First-principles data

## a shorted capacitor of monoclinic (P21/c) ZrO2 (001) between Pt(110) electrodes, 8 cation planes thick, clamped to the polar phase's lattice, twofold axis a along the polar phase's long axis, fcc Pt strained to fit the film, abrupt single-domain model
r2SCAN+rVV10 results
remark: not checked against measurements; the electrode is strained by up to 5.3%; an electrode reconstructed
out-of-plane zero-field polarization of the structure in the film's middle (counted from cubic fluorite): 0.7 μC/cm²
electric displacement field in the film's middle: 1.2 μC/cm²
out-of-plane strain in the film's middle (relative to the bulk at the same in-plane lattice): 0.5 %

## MFM capacitor at V = 0 (film: Pca21 ZrO₂ (001), both electrodes: Mo (110)), 8-cation-layer film, bcc Mo coherently strained to the film, atomically sharp interfaces, monodomain, polarization referenced to cubic fluorite, top interface: −1/2 O and +1/2 F per outermost cation, polarization toward the top interface
r2SCAN+rVV10 results
remark: not checked against measurements
out-of-plane zero-field polarization of the structure in the film's middle (counted from cubic fluorite): 56.2 μC/cm²
electric displacement field in the film's middle: 56.6 μC/cm²
out-of-plane strain in the film's middle (relative to the bulk at the same in-plane lattice): -0.2 %
mean out-of-plane polar cation-anion offset in the bulk: 0.29 Å

## capacitor stack at 0 V (film: wurtzite Zn₀.₆₇Mg₀.₃₃O (0001), both electrodes: B-terminated ZrB₂ (0001)), 8-cation-plane alloy film, zigzag-chain minority-cation order, AlB₂-type ZrB₂ strained to match, abrupt contacts, single-domain state
r2SCAN+rVV10 results
remark: not checked against measurements; carriers spilled into the film in r2SCAN+rVV10, so barriers and fields reflect a pinned band edge, not the interface
out-of-plane zero-field polarization of the structure in the film's middle (counted from the layered hexagonal structure): 88.4 μC/cm²
electric displacement field in the film's middle: 93.0 μC/cm²

## MFM capacitor at 0 V (ferroelectric: tetragonal P4mm PbTiO₃ (001), both electrodes: Ag (001)), 16 cation planes, lower termination TiO₂, upper termination PbO, face-centered cubic Ag epitaxially strained to the film, no intermixing, single domain, P away from the lower interface
r2SCAN+rVV10 results
remark: not checked against measurements; the electrode is strained by up to 5.0%; a band edge is near the Fermi level in r2SCAN+rVV10, so carriers may spill into the film
out-of-plane zero-field polarization of the structure in the film's middle: 76.8 μC/cm²

## capacitor stack at 0 V (film: wurtzite Ga₀.₆₇Sc₀.₃₃N (0001), both electrodes: Zr-terminated ZrB₂ (0001)), N = 8 cation planes, zigzag-chain ordering of the minority cation, ZrB₂ (AlB₂ type) strained to the film, monodomain
r2SCAN+rVV10 results
remark: not checked against measurements; an interface reacted; carriers spilled into the film in r2SCAN+rVV10, so barriers and fields reflect a pinned band edge, not the interface
out-of-plane zero-field polarization of the structure in the film's middle (counted from the layered hexagonal structure): 122.3 μC/cm²
electric displacement field in the film's middle: 128.5 μC/cm²

## short-circuited NiSi₂(111)/Ga₀.₆₇Sc₀.₃₃N(0001)/NiSi₂(111) capacitor with a wurtzite film and Si-terminated electrodes, 8 cation planes, ordered alloy with zigzag minority-cation chains, fluorite NiSi₂ in-plane strained to the film, abrupt interfaces and one domain
r2SCAN+rVV10 results
remark: not checked against measurements
out-of-plane zero-field polarization of the structure in the film's middle (counted from the layered hexagonal structure): 114.9 μC/cm²
electric displacement field in the film's middle: 114.7 μC/cm²
out-of-plane strain in the film's middle (relative to the bulk at the same in-plane lattice): 0.1 %
mean out-of-plane polar cation-anion offset in the bulk: 0.58 Å

## Cr(111)/Pca2_1-ZrO₂(111)/Cr(111) junction in short circuit, 6-cation-layer film, bcc-Cr strained to the film lattice, abrupt monodomain model, polarization referenced to the cubic fluorite phase
r2SCAN+rVV10 results
remark: not checked against measurements; the electrode is strained by up to 6.5%; an electrode reconstructed
out-of-plane zero-field polarization of the structure in the film's middle (counted from cubic fluorite): 38.4 μC/cm²
out-of-plane strain in the film's middle (relative to the bulk at the same in-plane lattice): -0.2 %

## MFM capacitor at 0 V (ferroelectric: tetragonal P4mm BaTiO₃ (001), both electrodes: Fe (001)), 16 cation planes thick, ending in TiO2 below and BaO above, bcc Fe strained to fit the film, abrupt single-domain model, polarized away from the top interface, reached by spontaneous reversal from the opposite polarity
r2SCAN+rVV10 results
remark: not checked against measurements; carriers spilled into the film in r2SCAN+rVV10, so barriers and fields reflect a pinned band edge, not the interface
out-of-plane zero-field polarization of the structure in the film's middle: 32.7 μC/cm²
electric displacement field in the film's middle: 32.7 μC/cm²

## short-circuited NiAl(001)/Zn₀.₆₇Mg₀.₃₃O(0001)/NiAl(001) capacitor with a wurtzite film and Al-terminated electrodes, N = 8 cation planes, zigzag-chain ordering of the minority cation, NiAl (CsCl type) strained to the film, monodomain
r2SCAN+rVV10 results
remark: not checked against measurements; an interface reacted; carriers spilled into the film in r2SCAN+rVV10, so barriers and fields reflect a pinned band edge, not the interface
out-of-plane zero-field polarization of the structure in the film's middle (counted from the layered hexagonal structure): 84.0 μC/cm²